Within TASK, a germanium vacancy close to the interface between SiO₂ and Si₀.₇₅Ge₀.₂₅(110) strained to the Si lattice constant (6.8 Å into the Si0.75Ge0.25 from interface 1, at a site bonded to 1 Ge + 3 Si) (remark: one site in one model; shallow levels aren't counted; a nearby site is lower; a lower state of another sort isn't counted) is found to have an energetically favoured charge state with EF at the top of the Si₀.₇₅Ge₀.₂₅ valence band of 0.00 e and a q(EF = E_CBM), Si₀.₇₅Ge₀.₂₅ of -2 e.

a rearranged form of fluorinated α-Al2O3(1-102), with terminal F and bridging F, after replacing 3.3 O per nm² by 2 F each (1.22 nm² cell) was studied in HSE06//r²SCAN+rVV10 (remark: a rebuilt layer, which a real surface needn't reach), where its valence-band maximum (VBM) of the upper half-slab on the absolute vacuum scale equals -9.78 eV and its LUMO energy of the top half of the slab with respect to the vacuum level equals -2.50 eV.

Within rev-vdW-DF2, Br_Mo in MoSi₂(10-11) (hexagonal, Si termination, site depth 1.7 Å) (Br relaxes off the site) (remark: this method missed its lab check on pure metals; a host atom moved far off its site; metastable, as a structure with a displaced host atom lies lower; reference state: a host atom moved far off its site) is found to have an E_segr from a like site at 4.6 Å depth to this site (negative if exothermic) of -4.38 eV.

Within HSE06 on r²SCAN geometries, an O atom (bonded to 1 In and 2 Zn; 3.83 Å from the defect) at an O vacancy holding one H (charge -1; as H on metal; the missing O was bonded to 4 In; nearest metals In at 1.5 Å, In at 2.1 Å, In at 2.2 Å, In at 2.5 Å and Zn at 3.7 Å) in amorphous 5:1:6 indium-gallium-zinc oxide (remark: such values missed their lab check; a learned potential made the glass; it may ionize in a larger cell; metals trap two of the electrons, and in HSE06 such forms are almost never as stable as charge +1) is found to have a ¹⁷O QCC (C_Q) of 4.37 MHz.

Within LC-ωPBE-D3(BJ)/SMD//B3LYP-D4, aqueous Si-N scission of Si(NHSiH₃)₂(NH₂)-NHSiH₃ (SiN cluster model) by 2 HF (3 further explicit waters, etchant at 1 mol/L, its parts already together, associative path) (remark: this method missed its lab check) is found to have a ΔG of the reactant complex vs. separated reactants (25 °C) of -18.5 kJ mol⁻¹, a G_rel of the Si–F bond-forming, H-transfer transition state TS1 (25 °C, zero at separated reactants) of 20.9 kJ mol⁻¹, a Gibbs free energy at 25 °C of adduct intermediate Int1 referenced to the infinitely separated reactants of -40.4 kJ mol⁻¹, a relative Gibbs energy of TS2 (2 H transfers, 25 °C, separated reactants = 0) of -28.5 kJ mol⁻¹, a ΔG(separated reactants → adduct Int2) at 25 °C of -47.2 kJ mol⁻¹ and a Gibbs free energy of TS3 (Si-N bond cleavage) relative to the separated reactants at 25 °C of -9.0 kJ mol⁻¹.

Within rev-vdW-DF2, the sublimation 1/2 Ti2(hmds)2(C3H9NSi)2(NMe2)2(s) → TiC11H33N3Si3(g) (C3H9NSi has SMILES C[Si](C)(C)[N-2]) (molecular crystal, space group C2/c, 2 formula units per primitive cell) (remark: this method missed its lab check on differences between like compounds; this functional's sublimation energies depend on the pseudopotentials) is found to have an E_sub (no ZPE or thermal corrections) of 247.6 kJ mol⁻¹ and a Δ_subH at 298 K (approximated by static Δ_subE − 2RT) of 242.6 kJ mol⁻¹.

Within DD-r²SCAN, V_Y in cubic Y₂O₃ in Ia-3 (on the Y site with 6 O neighbours at a mean 2.28 Å, net spin 1 μB at charge 0 and 0 μB at charge -1) (remark: one charge is never the lowest (negative U); the host also self-traps holes; such values missed their lab check) is found to have an Eem^vert (h⁺ capture, initial q = -1) of 1.09 eV and a vertical excitation energy from the VBM to the defect level, initial charge state 0 of 4.39 eV.

gaseous MgCl(OH) (name: chloro(hydroxo)magnesium) was studied in binary-encounter-Bethe (BEB) theory on Hartree-Fock orbitals with an ωB97M-V threshold (remark: this method missed its lab check), where its maximum total EI cross section equals 7.82 Å².

Within r²SCAN, a Zn atom (bonded to 3 O and 1 H; to 4 O without the defect; 1.67 Å from the defect) at an O vacancy holding two H (charge 0; as two H on metals; the missing O was bonded to 4 Zn; nearest metals Zn at 1.9 Å, Zn at 1.9 Å, Zn at 2.3 Å, Zn at 2.4 Å and Zn at 3.1 Å) in amorphous In-Zn oxide (In:Zn = 1:5) (remark: not checked against measurements; a learned potential made the glass; with the core hole its sign may differ) is found to have an initial-state Zn 1s binding energy relative to the average for zinc in the defect-free film of 0.83 eV and an initial-state Zn 1s core-level binding energy shift relative to the same atom in the defect-free structure of 0.82 eV.

Within optB88-vdW//rev-vdW-DF2, Al(C₂H₅)F_ads → Al(C₂H₅)_ads + F_ads on aluminum-terminated NiAl(100) (remark: this method puts whole depositions too far uphill) is found to have a reaction energy E_rxn, non-interacting separate adsorbates of -0.40 eV.

Within PBEsol on HSE06 geometries, the (V_O + Zr_Hf) complex in monoclinic HfO₂ in P2₁/c (charge +1, spin 1/2, on the O site with 3 Hf at a mean 2.08 Å, about C1 symmetry, nucleus: O with 4 Hf at 2.11 to 2.31 Å, 4.39 Å from the atom with the most spin) is found to have a ¹⁷O hyperfine coupling (Axx + Ayy + Azz)/3 of -10.5 MHz, an A_dip(¹⁷O) (A∥ = A_iso + 2A_dip) of -3.78 MHz, an eQV_zz/h at the ¹⁷O nucleus of -0.74 MHz and a Voronoi atomic spin population ρ of 0.063 electrons.

Within G0W0@ωB97X-D3(BJ)//ωB97X-D3(BJ), gaseous WCl5(NiPr2) (name: pentachloro(diisopropylamido)tungsten) (remark: not checked against measurements) is found to have an IE of occupied level 19, numbered from the top with degenerate levels merged of 16.0 eV, an IE of occupied level 20, numbered from the top with degenerate levels merged of 17.4 eV, an IE of occupied level 21, numbered from the top with degenerate levels merged of 19.0 eV, an IE of occupied level 22, numbered from the top with degenerate levels merged of 20.6 eV, an IE of occupied level 23, numbered from the top with degenerate levels merged of 22.8 eV and an IE of occupied level 24, numbered from the top with degenerate levels merged of 23.2 eV.

Within ωB97X-D3(BJ), the reactant complex of the gas-phase abstraction Ni(tmeda)Cl2 + O → Ni(CH3N(CH3)CH2CHN(CH3)CH3)Cl2 + OH (triplet; tmeda: tetramethylethylenediamine) is found to have an entropy minus the summed entropies of the isolated reactants, all at 1 bar and 298 K of -149.9 J/(mol K), a Ni–O distance for the extra bond between the two reactants of 1.75 angstrom, a MBO(Ni–O) for the additional bond between reactants 1 and 2 of 0.98, a Hirshfeld fragment charge (first reactant) of 0.23 e and a summed atomic spin populations Σρ_spin of the reactant 1 fragment of 1.08.

Within harmonic transition-state theory on optB88-vdW//rev-vdW-DF2, CH₃CH(CH₃)OH* → CH₃CH(CH₃)O* + H* on Ru(0001) precovered with 4.9 C₂H₅/nm² (1.02 nm² cell) (remark: the same calculation in rev-vdW-DF2 missed its lab check on clean surfaces' barriers; the layer has a lower arrangement that the search missed; the search may have missed a lower arrangement of the layer; any barrier to entering the layer is left out; may be too fast, as any rise to the separated fragments isn't counted) is found to have a log10 of the reactive sticking probability at 300 °C, assuming no blocking by the layer of -2.8.

The (P_Ge + In_Ge) complex in diamond-cubic Ge (at the measured lattice, charge 0, C3v symmetry) was studied in PBEsol, where its mean P–Ge distance over 3 neighbors of the defect P atom in a 64-site cell with one k-point equals 2.389 angstrom.

The reaction HF(g) → F(surface) + 1/2 H2(g) on Ir(100) surface carrying 13.6 adsorbed fluorine atoms per nm², with no termination before adsorption (1.18 nm² cell) was studied in rev-vdW-DF2//r²SCAN+rVV10 (remark: r2SCAN+rVV10 missed its lab check), where its cumulative average reaction energy up to this coverage, starting from zero equals 0.21 eV.

Sn_Ti in anatase TiO₂ (net spin 1 μB at charge +1 and 0 μB at charge 0) was studied in DD-r²SCAN (remark: from an extrapolated curve; such values missed their lab check), where its reorganization energy in charge state +1, from the optimized geometry of charge state 0 equals 1.09 eV and its Huang–Rhys factor in charge state +1, starting from the geometry of charge state 0 equals 24.

The (Ga_In + Ga_In) complex in bixbyite In₂O₃ (charge +1, spin 1/2, on the In site with 6 O at a mean 2.18 Å and the In site with 6 O at a mean 2.19 Å, about C1 symmetry, nucleus: In with 6 O at 2.09 to 2.32 Å, 4.85 Å from the atom with the most spin) was studied in r²SCAN on HSE06 geometries, where its e²Qq/h of ¹¹⁵In equals -188 MHz and its Voronoi atomic spin population ρ equals 0.000 electrons.

the water-solvated [Cu(C₅H₇O₂)₂(H₂O)₂] complex (octahedral, doublet, ligand bound by 4 carbonyl O; ligand, in any protonation state: acetylacetonate) was studied in ωB97M-V/SMD//B3LYP-D4 with no outer waters, where its intrinsic atomic orbital (IAO) charge of the Cu atom equals 1.38 e, its mean intrinsic atomic orbital charge per acetylacetonate ligand equals -0.71 e, its average IAO charge per water ligand equals 0.03 e, its maximum hydrogen IAO charge equals 0.415 e and its Cu spin population equals 0.73.

Within HSE06 at r²SCAN's lattice, B on Al's site next to interstitial N in wurtzite AlN in P63mc (charge +2, Cs symmetry, local vibrational mode: the 2nd highest of 5) is found to have a harmonic vibrational frequency of 1163 1/cm.

The (0001) surface of InGaZnO4 in R3m (cation-ordered R3m structure, 17.2 Å slab, relaxed in the 1×1 cell, cut between atomic planes 1.96 Å apart, with O outermost on one side and Ga and O on the other, on the side cut with O outermost, for the Zn atom 0.32 Å below the outermost atom) was studied in r²SCAN (remark: a lower structure may be missing; may depend on the slab's thickness), where its outward displacement from the ideal bulk position equals 0.03 angstrom, its magnitude of the lateral shift from the unrelaxed bulk position equals 0.00 angstrom, its Bader charge equals 1.35 e, its d_min(Zn-O) equals 1.939 angstrom and its local magnetic moment equals 0.05 μ_B.

Within optB86b-vdW on r²SCAN geometries, vacancy-mediated migration of scandium in RuSi in Pm-3m (on Ru's site, paired with a vacancy of Ru) (remark: not checked against measurements; an upper bound; activation energies built on it missed their lab check) is found to have a migration barrier in all three dimensions of 3.48 eV and an energy of the highest solute–vacancy exchange transition state above the lowest-energy solute–vacancy pair of 2.42 eV.

the gas-phase reaction Nb(CF3)Cl4 → NbCl4 + CF3 was studied in a collision-limit estimate on r²SCAN-D4//PBE0-D3(BJ) (remark: not checked against measurements), where its log10(k∞,max/s⁻¹) at 200 °C equals 3.4.

Sn on Si's site next to Te on Si's site in diamond cubic Si in Fd-3m (charge +1, spin 1/2, about C3v symmetry, nucleus: Si with 4 Si at 2.35 to 2.36 Å, 5.76 Å from the atom with the most spin, mean of 6 alike) was studied in HSE06 (remark: probably depends on the cell's size), where its Voronoi atomic spin population ρ equals 0.006 electrons, its spin-up minus spin-down s occupation in the atom's PAW sphere equals 0.002 electrons and its spin-up minus spin-down p occupation in the atom's PAW sphere equals 0.001 electrons.